DFT results

GaAlPSb (space group Pmm2), +3% biaxial strain in the (010) plane by r2SCAN meta-GGA => strain energy Es 19.15 meV/atom, direction-averaged in-plane stress σip (positive for tension) 4.056 GPa
MgZnS2 (space group P3m1), +1% uniaxial strain along [1-100] by PBEsol+U => strain energy Es 0.392 meV/atom, uniaxial stress (tension positive) 0.684 GPa
2H-tungsten(IV) telluride, uniaxial strain ∥ [0001]: +1.6%, transverse dimensions constant by r²SCAN+rVV10 => strain energy Es 0.822 meV/atom, uniaxial stress (tension positive) 0.611 GPa
Al2GaAs3 (space group I-4m2), uniaxial [001] strain of -1% by optPBE-vdW => strain energy Es 0.547 meV/atom, uniaxial stress (tension positive) -0.706 GPa
zinc-blende CdS (space group F-43m), +2% uniaxial strain along [110], other dimensions held by PET-OMAD-S (machine-learned potential) => strain energy Es 2.709 meV/atom, uniaxial stress (tension positive) 1.736 GPa
zincblende zinc monoselenide (space group F-43m), +3.38% shear, axes [110] and [001] by PBEsol+D3(BJ) => strain energy Es 3.128 meV/atom, stress in shear 1.369 GPa
Rb3BAs2 (space group C2/c), +5.4% shear, axes [001] and [010] by DFT-LDA => strain energy Es 2.399 meV/atom, stress in shear 0.445 GPa
ZrP2O6F2 (space group P-3m1), +1% biaxial strain parallel to (0001) by SevenNet-0+D3(BJ) (machine-learned potential) => strain energy Es 1.497 meV/atom, direction-averaged in-plane stress σip (positive for tension) 1.780 GPa
Hg3BeTeS3 (space group R3m), uniaxial strain ∥ [1-100]: -2.4%, transverse dimensions constant by DFT (PBEsol) => strain energy Es 3.543 meV/atom, uniaxial stress (tension positive) -1.991 GPa
4H-SiC (space group P63mc), -0.5% biaxial strain in the (10-10) plane by Tersoff (force field) => strain energy Es 0.917 meV/atom, direction-averaged in-plane stress σip (positive for tension) -2.940 GPa
GeSiC (space group Imm2), +1.5% uniaxial strain along [100] by r2SCAN meta-GGA => strain energy Es 2.524 meV/atom, uniaxial stress (tension positive) 3.893 GPa
rocksalt calcium monoselenide (space group Fm-3m), uniaxial [111] strain of +0.5% by r2SCAN meta-GGA => strain energy Es 0.132 meV/atom, uniaxial stress (tension positive) 0.375 GPa
ordered AlP0.5As0.5 (space group P3m1), uniaxial strain ∥ [0001]: +3%, transverse dimensions constant by r2SCAN meta-GGA => strain energy Es 10.19 meV/atom, uniaxial stress (tension positive) 4.938 GPa
AlCsSeS (space group Ama2), uniaxial [001] strain of -0.5% by DFT (PBEsol) => strain energy Es 0.030 meV/atom, uniaxial stress (tension positive) -0.055 GPa
2H-CuAlO2 (space group P63/mmc), +1.6% biaxial strain in the (10-10) plane, other dimensions held by r2SCAN meta-GGA => strain energy Es 8.278 meV/atom, direction-averaged in-plane stress σip (positive for tension) 8.043 GPa
stannite Cu2ZnGeS4 (space group I-42m), -1% biaxial strain in the (001) plane by r2SCAN meta-GGA => strain energy Es 1.191 meV/atom, direction-averaged in-plane stress σip (positive for tension) -1.047 GPa
MgAg2Al2 (space group C2/m), +3.6% biaxial strain in the (001) plane, other dimensions held by DFT-LDA (remark: doubtful) => strain energy Es 31.66 meV/atom
α-quartz SiO2 (space group P3221), +1.5% uniaxial strain along [0001], other dimensions held by non-SCC DFTB (tight binding) => strain energy Es 0.586 meV/atom, uniaxial stress (tension positive) 1.017 GPa
B1 burnt lime, uniaxial strain ∥ [110]: +1.6%, transverse dimensions constant by rigid-ion Morse (force field) => strain energy Es 2.126 meV/atom, uniaxial stress (tension positive) 3.073 GPa
Cs2CoS2F (space group P-3m1), +1.5% uniaxial strain along [0001] by PET-OMAD-S (machine-learned potential) => strain energy Es 1.363 meV/atom, uniaxial stress (tension positive) 1.399 GPa
trimagnesium dinitride (space group P6_3/mmc), -0.75% biaxial strain parallel to (0001) by SG4 => strain energy Es 1.332 meV/atom, direction-averaged in-plane stress σip (positive for tension) -2.206 GPa
BiSrAsO6 (space group P312), -1.2% biaxial strain parallel to (0001) by BLYP => strain energy Es 3.494 meV/atom, direction-averaged in-plane stress σip (positive for tension) -2.890 GPa
Cs2O8IBr (space group I-4m2), +1.5% biaxial strain in the (001) plane, other dimensions held by DFT-LDA => strain energy Es 1.542 meV/atom, direction-averaged in-plane stress σip (positive for tension) 0.790 GPa
Mg2NaKSi4O10F2 (space group C2/m), uniaxial [100] strain of -1.5% by PET-MAD-S 1.6 (machine-learned potential) => strain energy Es 1.697 meV/atom, uniaxial stress (tension positive) -3.019 GPa